DFT results

Crystal  Symmetry  Case  Theory  Remark  Result
β-Si3N4(0001) surface with 6.0 NH2 groups and 6.0 NH groups per nm²  -  etch step (*N)2(*NH)SiH + HCl(g) → (*N)2(*NH)SiCl + H2(g) (HCl replacing H), simulation box with 1.50 nm² in-plane area  transition-state theory on RPBE//r²SCAN+rVV10  r2SCAN+rVV10 missed its lab check on barriers; a higher saddle may lie on the way; a proton is already shared or passed in the adsorbed state  base-10 logarithm of the first-order rate constant in s⁻¹ for reaction of the adsorbed reactant at 25 °C -15.9; base-10 logarithm of the first-order rate constant in s⁻¹ for reaction of the adsorbed reactant at 250 °C -3.3; base-10 logarithm of the first-order rate constant in s⁻¹ for reaction of the adsorbed reactant at 600 °C 3.5
the reaction CO2* → CO* + O* on Mo(321) precovered with 9.0 CO per nm²  -  1.11 nm² cell  r²SCAN+rVV10//rev-vdW-DF2  the same calculation in rev-vdW-DF2 missed its lab check on clean surfaces' barriers; the layer has a lower arrangement that the search missed; the barrier may be far too high, as the path may not begin at the reactant's lowest pose; the layer rearranges into a higher form than its reference, and a lower one may exist; the search may have missed a lower arrangement of the layer  transition-state energy relative to that on the clean surface, both referenced to the gas phase 1.39 eV
monoclinic ZrO2(-111) hydroxylated to 4.5 bridged OH groups/nm²  -  C atom (bonded to H, 2 C and Co; one of 5 alike) of intact adsorbed CoCp(CO)2, adsorbed at a surface density of 0.75 × 10¹⁴ per cm²  HSE06 ΔSCF on r²SCAN+rVV10 geometries  not checked against measurements  core-level C 1s binding-energy shift (relative to C bonded to H, 2 C and Co in gaseous CoCp(CO)2) -0.50 eV
InGaZnO4  P2/m  Zn–Sn defect pair (Zn_{Ga}–Sn_{Ga}), Ga and Zn ordered in rows, charge +1, spin 1/2, about C1 symmetry, nucleus: Sn with 5 O at 1.97 to 2.06 Å, part of the defect, 4.03 Å from the atom with the most spin  DD-PBE0 on HSE06 geometries  the isotropic part lacks core polarization  Fermi contact term of the ¹¹⁹Sn hyperfine interaction 19.4 MHz; ¹¹⁹Sn dipolar hyperfine coupling T (A∥ = a_iso + 2T) -0.49 MHz
NbSi2  P6222  vacancy-mediated vanadium diffusion, substitutional on the Nb site, paired with V_Nb  optB86b-vdW on r²SCAN geometries  not checked against measurements; an upper bound; activation energies built on it missed their lab check  migration barrier Em (∥ [001]) 4.79 eV; upper bound on the barrier to 3D long-range migration, Em 4.91 eV; energy of the highest solute–vacancy exchange transition state above the lowest-energy solute–vacancy pair 4.33 eV
HfSiO4  I41/amd  F on O's site next to N on O's site, charge -1, spin 1/2, about Cs symmetry, nucleus: Si with 4 O at 1.64 to 1.68 Å and 1 Si at 2.64 Å, 2.64 Å from the atom with the most spin  HSE06 hybrid DFT  this charge is never the stable one; the isotropic part lacks core polarization  smallest-magnitude principal value of the ²⁹Si hyperfine tensor -26.8 MHz; intermediate-magnitude principal value of the ²⁹Si hyperfine tensor -26.9 MHz; ²⁹Si A-tensor eigenvalue of greatest magnitude -62.1 MHz
(2×1)-reconstructed Si0.5Ge0.5(100) with each dimer atom capped by a single H  -  C atom (in C12H15Ru; bonded to H, 2 C and Ru; one of 7 alike) of reacted (benzene)(1,3-cyclohexadiene)ruthenium (turned into C12H15Ru (with H from the slab, on Si)), adsorbed at a surface density of 0.82 × 10¹⁴ per cm²  HSE06 ΔSCF on r²SCAN+rVV10 geometries  not checked against measurements; one random arrangement of the alloy; other products may be lower  core-level C 1s binding-energy shift (relative to C bonded to H, 2 C and Ru in gaseous Ru(C6H6)(chd), a weighted mean over 10 such atoms) -0.46 eV
antipolar orthorhombic (Pbca) Hf0.5Zr0.5O2 with Se on 3.12% of the anion sites  -  stress-free, one quasi-random Hf16Zr16O62Se2 cell  HSE06 on r²SCAN+rVV10 geometries  not checked against measurements  calculated energy band gap (counting any defect levels) 3.2 eV